DFT results

* In2Ni2Sr in C2/m: DFT-PBEsol elastic Debye temperature 246.2 K
* Ni2Ti3HfSi4 in Amm2: HISS computed band gap 0.00 eV
* AlInB6N6P2 in C2: rev-vdW-DF2 (remark: doubtful) mean electron mass 0.98 electron masses
* RhClI2 in C2/m, sheet, 1 layer: r2SCAN+D3(BJ) energy of formation -0.65 eV per atom
* Ni4Co2Fe in R3m, (11-20) surface, 6.1 Å thick layer: DFT-r2SCAN surface energy 2.44 J/m²
* CrScO3 in Pnma, (001) surface, 7.5 Å thick layer: DFT-HSE06 (remark: not the ground state) electron affinity 2.97 eV
* PtTa4 in I4/m: DFT-HSE06 density of states within about 0.4 eV of the Fermi level 0.576 states/eV per atom
* Y4ZnSe3 in I4/mmm, P substituting for Se (site 1 of 2), 1 in 12: DFT-HSE06 substitution energy 0.54 eV